Computed values

[r2SCAN meta-GGA] Ga₂PAs (P3m1): hole effective mass (harmonic mean over directions) = 0.202 mₑ
[r2SCAN meta-GGA] Na2CO3 (C2/m), +3% biaxial strain in the (001) plane (remark: doubtful): hole effective mass (harmonic mean over directions) = 3.619 mₑ
[GFN1-xTB (tight binding)] HfZr3S8 (I-42m), at 1 GPa: hole effective mass (harmonic mean over directions) = 0.987 mₑ
[r2SCAN meta-GGA] NbTaLi₂O₆ (R3), at 4 GPa: hole effective mass (harmonic mean over directions) = 1.999 mₑ
[rev-vdW-DF2] Sn2AsBr (Pmn21), +2% biaxial strain in the (010) plane, other dimensions held: hole effective mass (harmonic mean over directions) = 0.396 mₑ, ΔE vs. the undeformed cell = 3.933 meV/atom, avg. in-plane stress (+ = tension) = 1.077 GPa
[DFT (PBE)] B₃NP₂ (Imm2), +1% biaxial strain in the (100) plane: hole effective mass (harmonic mean over directions) = 0.292 mₑ
[DFT (PBE)] Rb₂Cs₃Br₂I₃ (I4/mmm), +2.4% uniaxial strain along [001], other dimensions held: hole effective mass (harmonic mean over directions) = 1.162 mₑ, ΔE vs. the undeformed cell = 2.649 meV/atom, uniaxial stress σ (positive in tension) = 0.667 GPa
[DFT (PBEsol)] TiHf₃S₈, 2D sheet: hole effective mass (harmonic mean over directions) = 0.209 mₑ
[DFT (PBEsol)] T2-Al₂MgC₂, +2.4% biaxial strain in the (0001) plane: hole effective mass (harmonic mean over directions) = 0.628 mₑ, ΔE vs. the undeformed cell = 15.59 meV/atom, avg. in-plane stress (+ = tension) = 8.766 GPa
[DFT-LDA] Mg₄Cd₃O₇ (Imm2): hole effective mass (harmonic mean over directions) = 1.330 mₑ
[DFT-LDA] La₂GeI₂ (R-3m) (remark: doubtful): hole effective mass (harmonic mean over directions) = 0.380 mₑ
[TPSS] TiZr₂GeO₈ (Cm), +3% biaxial strain in the (100) plane, other dimensions held (remark: doubtful): hole effective mass (harmonic mean over directions) = 7.291 mₑ
[PBE+D3] NaGe3P3 (Pmc21), -2% biaxial strain in the (001) plane (remark: doubtful): hole effective mass (harmonic mean over directions) = 0.799 mₑ
[r2SCAN+rVV10] GaInSe₂, 2D sheet (remark: doubtful): hole effective mass (harmonic mean over directions) = 2.683 mₑ
[GFN1-xTB (tight binding)] Mo₃WS₈ (Imm2) (remark: doubtful: it relaxed to a cell whose proportions differ from the given one's by over 8%): hole effective mass (harmonic mean over directions) = 0.943 mₑ, Hill-averaged shear modulus G_H = 27.93 GPa, polycrystalline Young's modulus (Hill) = 71.81 GPa, Voigt-Reuss-Hill Poisson ratio ν_VRH = 0.286
[DFT (PBE)] Al₃InO₆ (R3), +0.75% biaxial strain in the (10-10) plane (remark: doubtful): hole effective mass (harmonic mean over directions) = 2.241 mₑ
[DFT (PBE)] CuLiCl₂ (R-3m): hole effective mass (harmonic mean over directions) = 2.035 mₑ
[r2SCAN meta-GGA] Ga₃InMg₂O₈ (R-3m), -0.8% biaxial strain in the (0001) plane (remark: doubtful): hole effective mass (harmonic mean over directions) = 1.531 mₑ
[r2SCAN+rVV10] Zr₂SbAs₃S₁₂ (Pm) (remark: doubtful): hole effective mass (harmonic mean over directions) = 1.329 mₑ
[PBE+D3(BJ)] AlCuCl₄ (P2/m), +1.2% uniaxial strain along [100] (remark: doubtful): hole effective mass (harmonic mean over directions) = 4.746 mₑ
[PBE+D3(BJ)] Sb4S3Se3 (P21/m): hole effective mass (harmonic mean over directions) = 0.501 mₑ
[DFT (PBE)] SnHfCa₂O₆ (Fm-3m), at 4.5 GPa (remark: doubtful): hole effective mass (harmonic mean over directions) = 1.216 mₑ
[DFT (PBE)] LuLaO₃ (R-3c): hole effective mass (harmonic mean over directions) = 0.908 mₑ
[r2SCAN meta-GGA] AgRbCsAsCl₆ (F-43m): hole effective mass (harmonic mean over directions) = 0.392 mₑ
[r2SCAN meta-GGA] GaAl2B2As5 (Imm2), -1% uniaxial strain along [100]: hole effective mass (harmonic mean over directions) = 0.245 mₑ, ΔE vs. the undeformed cell = 0.960 meV/atom, uniaxial stress σ (positive in tension) = -1.647 GPa
[mBJ] LuNbO4 (P-4m2), at 12 GPa (remark: doubtful): hole effective mass (harmonic mean over directions) = 1.443 mₑ
[rSCAN] LuLa₅O₉ (R3) (remark: doubtful): hole effective mass (harmonic mean over directions) = 2.323 mₑ
[revPBE] Zn4SSe2Te (P3m1), +2.4% biaxial strain in the (0001) plane: hole effective mass (harmonic mean over directions) = 0.291 mₑ
[DFT (PBEsol)] ZnMg₅O₆ (P31m): hole effective mass (harmonic mean over directions) = 1.153 mₑ
[DFT (PBE)] Ti₃HfO₈ (Cm), +1.2% biaxial strain in the (001) plane: hole effective mass (harmonic mean over directions) = 1.384 mₑ
[DFT (PBE)] Sn₂K₂AsSb (P3m1), -1% uniaxial strain along [1-100] (remark: doubtful: the gap is so narrow that the bands may be inverted): hole effective mass (harmonic mean over directions) = 0.344 mₑ
[DFT (PBE)] Ti₂CdMgO₆ (R3), -1.2% uniaxial strain along [1-100]: hole effective mass (harmonic mean over directions) = 1.524 mₑ, ΔE vs. the undeformed cell = 1.133 meV/atom, uniaxial stress σ (positive in tension) = -2.526 GPa